Computed values

Calculations on silicon–germanium with 5% germanium content, grown at 700 °C and doped with boron to 10^19.23 atoms/cm³ with VASP (PBEsol) (remark: an upper limit) yield a log₁₀(compensating charge density/cm⁻³) of 12.

With our DFT code (r2SCAN), we obtain for annealed B-doped Si (B content 10^20.7 cm⁻³, growth temperature 900 °C, hydrogen pressure during growth 10^−2.5 bar, annealing temperature 400 °C) (remark: an upper limit) a log₁₀(compensating charge density/cm⁻³) of 12.

Calculations on GaAs with 50% GaSb, doped with 10^17.5 cm⁻³ Zn, grown at 550 °C with anion share 0.3 with HSE (33% exact exchange) defect energies with PBEsol corrections in mass action (remark: an upper limit) yield a log₁₀(compensating charge density/cm⁻³) of 12.

Calculations on CuAlO2 with 50% CuGaO2, doped with 10^19.9 cm⁻³ Mg, grown at 700 °C with anion share 0.6 and copper share 1 and 10^−2 bar of hydrogen, annealed at 600 °C with our DFT code (r2SCAN) (remark: hydrogen from H2 or its compound with the anion, whichever gives it the lower chemical potential; an upper limit) yield a log₁₀(compensating charge density/cm⁻³) of 12.

With our DFT code (r2SCAN), we obtain for synthetic diamond (C) grown at 1700 °C and containing boron impurities at 10^20.1 per cm³ (remark: an upper limit) a log₁₀(compensating charge density/cm⁻³) of 12.

With HSE06 defect energies in mass action, we obtain for a 4H-SiC crystal grown in hydrogen (10^−1 bar, 1500 °C, anion share 0.9) with Al incorporated at 10^17.8 cm⁻³ and then heat-treated at 1200 °C (remark: hydrogen from H2 or its compound with the anion, whichever gives it the lower chemical potential; an upper limit) a log₁₀(compensating charge density/cm⁻³) of 12.

With VASP (PBEsol with hybrid band edges), we obtain for 10^16 cm⁻³ K-doped SnSe from growth at 320 °C and anion share 1 (remark: an upper limit) a log₁₀(compensating charge density/cm⁻³) of 12.

Calculations on 10^17 cm⁻³ Be-doped BAs from growth at 900 °C and anion share 1 with VASP (PBEsol) (remark: an upper limit) yield a log₁₀(compensating charge density/cm⁻³) of 12.

Calculations on Cu2O, doped with 10^15 cm⁻³ Sr, grown at 860 °C with anion share 1 and 10^0 bar of hydrogen, annealed at 500 °C with HSE06 defect energies in mass-action equilibrium (remark: hydrogen from H2 or its compound with the anion, whichever gives it the lower chemical potential) yield a log₁₀(compensating charge density/cm⁻³) of 13.92.

Calculations on Si with 37% Ge, doped with 10^19.4 cm⁻³ Ga, grown at 750 °C with HSE (25% exact exchange in Si, 33% in Ge) defect energies with mass action (remark: an upper limit) yield a log₁₀(compensating charge density/cm⁻³) of 12.

Calculations on magnesium-doped CuAlO₂ with a dopant concentration of 10^20.7 cm⁻³, annealed at 550 °C after growth at 1100 °C, an anion share of 0.6, a copper share of 1 and a hydrogen partial pressure of 10^−0.5 bar with VASP (PBEsol) (remark: hydrogen from H2 or its compound with the anion, whichever gives it the lower chemical potential) yield a log₁₀(compensating charge density/cm⁻³) of 15.47 and a supersaturation (μ − μ_sat) of -0.804 eV.

Calculations on Ge, doped with 10^16 cm⁻³ Ga, grown at 900 °C with VASP (PBEsol) (remark: an upper limit) yield a log₁₀(compensating charge density/cm⁻³) of 12.

Calculations on 10^18.5 cm⁻³ Na-doped SnS from growth at 280 °C and anion share 1 with HSE (33% exact exchange) defect energies in mass action (remark: an upper limit) yield a log₁₀(compensating charge density/cm⁻³) of 12.

Calculations on WS2, doped with 10^20.67 cm⁻³ Ta, grown at 1100 °C with anion share 0.6 with VASP (PBEsol) (remark: an upper limit) yield a log₁₀(compensating charge density/cm⁻³) of 12.

Calculations on 10^15 cm⁻³ Zn-doped CuI from growth at 200 °C and anion share 0.85 with HSE (33% exact exchange) defect energies in mass action (remark: an upper limit) yield a log₁₀(compensating charge density/cm⁻³) of 12.

With our DFT code (r2SCAN), we obtain for magnesium-doped GaAs with a dopant concentration of 10^18.1 cm⁻³, annealed at 600 °C after growth at 800 °C, an anion share of 0.4 and a hydrogen partial pressure of 10^−4 bar (remark: an upper limit) a log₁₀(compensating charge density/cm⁻³) of 12.

With VASP (PBEsol), we obtain for CuGaO₂ (dopant: Mg, doping density: 10^20.7/cm³, growth: 630 °C at anion share 0 and Cu share 1) (remark: an upper limit) a log₁₀(compensating charge density/cm⁻³) of 12.

Calculations on 10^20.6 cm⁻³ Ta-doped WSe₂ from growth at 950 °C and anion share 0.6 with HSE06 defect energies with mass action (remark: an upper limit) yield a log₁₀(compensating charge density/cm⁻³) of 12.

Calculations on SnO, doped with 10^19.6 cm⁻³ Li, grown at 700 °C with anion share 1 with our DFT code (r2SCAN) (remark: an upper limit) yield a log₁₀(compensating charge density/cm⁻³) of 12.

With VASP (PBEsol), we obtain for germanium–silicon with 50% silicon content, grown at 475 °C and doped with gallium to 10^17.1 atoms/cm³ (remark: an upper limit) a log₁₀(compensating charge density/cm⁻³) of 12.

Calculations on GaAs, doped with 10^17.6 cm⁻³ Zn, grown at 500 °C with anion share 0.5 with VASP (PBEsol) (remark: an upper limit) yield a log₁₀(compensating charge density/cm⁻³) of 12.

Calculations on 10^19 cm⁻³ Be-doped GaSb from growth at 500 °C and anion share 0.6 with our DFT code (r2SCAN) (remark: an upper limit) yield a log₁₀(compensating charge density/cm⁻³) of 12.

Calculations on 800 °C-grown ZnTe + 10% CdTe alloy (anion share 0.38, P dopant at 10^16.67 atoms/cm³) with HSE (33% exact exchange) defect energies in mass action (remark: an upper limit) yield a log₁₀(compensating charge density/cm⁻³) of 12.

Calculations on BP, doped with 10^17 cm⁻³ Be, grown at 900 °C with anion share 0.5 with VASP (PBEsol with hybrid band edges) (remark: an upper limit) yield a log₁₀(compensating charge density/cm⁻³) of 12.

Calculations on gallium-doped GeO₂ with a dopant concentration of 10^15 cm⁻³, annealed at 1100 °C after growth at 1100 °C, an anion share of 1 and a hydrogen partial pressure of 10^0 bar with our DFT code (r2SCAN) (remark: hydrogen from H2 or its compound with the anion, whichever gives it the lower chemical potential; an upper limit) yield a log₁₀(compensating charge density/cm⁻³) of 12.

With our DFT code (r2SCAN), we obtain for 10^16 cm⁻³ Cd-doped GaAs from growth at 850 °C and anion share 0.35 (remark: an upper limit) a log₁₀(compensating charge density/cm⁻³) of 12.

With our DFT code (r2SCAN), we obtain for aluminum-doped 4H-SiC with a doping concentration of 10^17.3 cm⁻³, grown at 1600 °C and anion share 1 (remark: an upper limit) a log₁₀(compensating charge density/cm⁻³) of 12.